Crystal	Case	Functional	Remark	log10(k_Eyring/s⁻¹) per bond at 80 °C with 1 mol/L etchant
Hf–O bond cleavage in Hf(OH)3-OHf(OH)3 (a cluster model of HfO2) by HF in aqueous solution	no further explicit waters, etchant at 1 mol/L, a path on which the metal first binds the new group	r2SCAN-D4/SMD//B3LYP-D4	this method missed its lab check; the change with temperature is unreliable; the metal has fewer neighbors than in many solids, so may react far more easily than its film; the metal may hold too few waters; ωB97M-V's barriers on metals are below measured ones; forms with a further bridge, which can be much lower, were left out	3.8